Calculated properties

| crystal | symmetry | system | theory | energy difference ΔE with respect to the Cm arrangement having 47% dissimilar-atom pairs [meV per atom] |
|---|---|---|---|---|
| ordered Mg0.4Zn0.4Cd0.2Se0.8Te0.2 | Cm | ordered R3m structure with 20% unlike-atom pairs | DFT-r2SCAN | 4.308 |